{"formula": "Mg7HgTa4O18", "sg": "P3", "xc": "DFT-HSE06", "calculated electronic band gap [eV]": 4.72}